When TaFeP (Pnma) is calculated with r2SCAN, from the optical spectrum, the conduction-electron plasma energy is 1.88 eV.